DFT results

At the r²SCAN level, an O vacancy with added N near the interface of amorphous HfO2 on amorphous InGa3Zn2O8 (1.4 Å into the amorphous InGa3Zn2O8 from interface 1) (remark: one site in one model; the glass itself may hold the carrier; the defect moves or rebonds away from this site; a nearby site is lower; a lower state of another sort isn't counted; includes a wider rearrangement of the stack; an unsure charge correction; the same calculation in HSE06 missed its lab check) shows a transition level above valence band of amorphous InGa3Zn2O8 (+3/+1) of 1.63 eV. According to TASK, Mo substituting for Al near the a-Al2O3/a-InGa3Zn2O8 interface (0.0 Å into the amorphous InGa3Zn2O8 from interface 1, at a site bonded to 5 O) (remark: one site in one model) has a transition level above valence band of amorphous InGa3Zn2O8 (+2/+1) of 1.62 eV.